First-principles data

compound & symmetry & theory & maximum polar-mode LO frequency ωLO [1/cm] \\
\hline
Y₂MgS₄ & Cmc2₁ & r2SCAN meta-GGA & 369 \\
LiCa₃RuO₆ & R3̄c & r2SCAN and HSE06 & 736 \\
RhPSe & P2₁3 & r2SCAN meta-GGA & 408 \\
MnSeO₃ & P2₁/c & r2SCAN+U and HSE06 & 890 \\
Mg₂ScO₂(BO₃) & Pbam & r2SCAN meta-GGA & 1352 \\
BaZnCl₄ & Pbcn & r2SCAN and r2SCAN+rVV10 & 319 \\
ordered Mg₀.₇₅Zn₀.₂₅Se & P4̄3m & r2SCAN and r2SCAN+rVV10 & 343 \\
BiAuSeS & R3m & r2SCAN and r2SCAN+rVV10 & 383 \\
Ag₂SiF₈ & C2/m & r2SCAN and HSE06 & 828 \\
La2NiPtO6 & C2/m & r2SCAN+U and HSE06 & 688 \\
Ba2Sc2O5 & C2/c & r2SCAN meta-GGA & 780 \\
silver jarosite (AgFe₃(SO₄)₂(OH)₆) & - & r2SCAN+U and HSE06 & 3588 \\